First-principles data

## silica in P3121, low-quartz structure, shear plane (01-11), shear direction [2-1-10], all other stresses zero
r2SCAN results
remark: the indices depend on the axes' setting, which may be turned 180° about c from the usual one
lowest phonon frequency (of the zone-centre optical modes, negative if imaginary, at 28% shear strain): 3.84 THz

## aluminum nitride in P63mc, wurtzite, uniaxial tension along [0001], all other stress components relaxed
r2SCAN results
lowest phonon frequency (over a small supercell's wavevectors without the translations, negative if imaginary, at 15% tensile strain): 4.68 THz

## Al2O3 in R-3c, corundum-type structure, in biaxial tension in (11-20), equal strains in the plane, free along its normal
r2SCAN results
remark: past the first instability in r2SCAN
lowest phonon frequency (over a small supercell's wavevectors without the translations, negative if imaginary, at 10% biaxial strain): -1.37 THz

## ruthenium in P63/mmc, compressive loading in the [0001] direction, uniaxial stress state
r2SCAN results
lowest phonon frequency (over a small supercell's wavevectors without the translations, negative if imaginary, at 14% compressive strain): 0.44 THz